{"compound": "Nb₂CoAlS₂", "space_group": "No. 6", "system": "-1.5% strain applied along the [100] axis", "method": "DFT (PBE)", "density of states within about 0.2 eV of the Fermi level [states/eV per atom]": 0.376, "energy relative to the unstrained cell [meV/atom]": 2.673, "uniaxial stress, positive in tension [GPa]": -3.697}
{"compound": "B2 ScPt", "method": "SCAN", "density of states within about 0.2 eV of the Fermi level [states/eV per atom]": 0.468, "mean Fermi velocity [10⁵ m/s]": 9.253}
{"compound": "tungsten ditelluride", "system": "2D sheet, +4% in-plane uniaxial strain perpendicular to the shortest lattice vector", "method": "MS2", "density of states within about 0.2 eV of the Fermi level [states/eV per atom]": 0.227}
{"compound": "MnCoTe2", "space_group": "Pmma", "system": "-2% biaxial strain in the (001) plane", "method": "AM05", "density of states within about 0.2 eV of the Fermi level [states/eV per atom]": 0.856, "spin polarisation near the Fermi level [%]": -0.06, "largest spin moment on one atom [μB]": 2.535}